Calculated properties

Y2Co2AlSn3 (space group Cm); r2SCAN; states at Fermi level with spin-orbit coupling 0.29 per eV per atom
sodium copper manganese telluride (Na₂Cu₂MnTe₄) (space group C2/m); r2SCAN; states at Fermi level with spin-orbit coupling 0.43 per eV per atom
platinum gallium germanide (Pt₄GaGe) (space group P4/mmm); r2SCAN; states at Fermi level with spin-orbit coupling 0.15 per eV per atom
ScHfTi2N4 (space group P2/m); r2SCAN; states at Fermi level with spin-orbit coupling 0.38 per eV per atom; cohesive energy with spin-orbit coupling 6.80 eV/atom